First-principles data

compound, case, method, remark, result
heavily O-doped Si3Ge (P-4m2) with 2.08% substitution on the Si sublattice (7.5×10²⁰ cm⁻³), "ordered alloy, periodic array of neutral dopants, site beside 2 Si and 2 Ge, at the undoped r2SCAN lattice, site symmetry mm2, no spin-orbit coupling", LAK on r²SCAN geometries, not checked against measurements, computed mean energy of the impurity band in the gap (above the valence band edge) 0.78 eV; computed bottom of the impurity band in the gap (above the valence band edge) 0.61 eV; computed top of the impurity band in the gap (above the valence band edge) 1.07 eV; filling of the impurity band in the gap 0.0 %; share on O of the impurity band in the gap 1 %; share on O's neighbors of the impurity band in the gap 51 %
α-Ga2O3 (R-3c) with Sb at 3.12% of the Ga positions and a dopant density of 1.3 × 10²¹ /cm³, "periodic array of neutral dopants, at the undoped r2SCAN lattice, no spin-orbit coupling", r²SCAN, not checked against measurements, computed mean energy of the impurity band in the gap (above the valence band edge) 2.62 eV; computed bottom of the impurity band in the gap (above the valence band edge) 2.35 eV; computed top of the impurity band in the gap (above the valence band edge) 2.68 eV; filling of the impurity band in the gap 100 %; share on Sb of the impurity band in the gap 34 %; share on Sb's neighbors of the impurity band in the gap 52 %
diamond-structure Si (Fd-3m) in which S replaces 0.781% of the atoms (N_S = 3.9×10²⁰ cm⁻³), "periodic array of neutral dopants, at the undoped r2SCAN lattice, no spin-orbit coupling", TASK on r²SCAN geometries, not checked against measurements; its carriers are neither clearly free nor bound, computed mean energy of the impurity band in the gap (above the valence band edge) 0.90 eV; computed bottom of the impurity band in the gap (above the valence band edge) 0.58 eV; computed top of the impurity band in the gap (above the valence band edge) 1.01 eV; filling of the impurity band in the gap 96 %; share on S of the impurity band in the gap 14 %; share on S's neighbors of the impurity band in the gap 34 %
In2O3 (Ia-3) with P on 3.12% of the In sites (9.5×10²⁰ cm⁻³), "periodic array of neutral dopants, site beside 6 O, at the undoped r2SCAN lattice, site symmetry 2, no spin-orbit coupling", r²SCAN, not checked against measurements, computed mean energy of the impurity band in the gap (above the valence band edge) 0.17 eV; computed bottom of the impurity band in the gap (above the valence band edge) 0.02 eV; computed top of the impurity band in the gap (above the valence band edge) 0.34 eV; filling of the impurity band in the gap 100 %; share on P of the impurity band in the gap 0.0 %; share on P's neighbors of the impurity band in the gap 35 %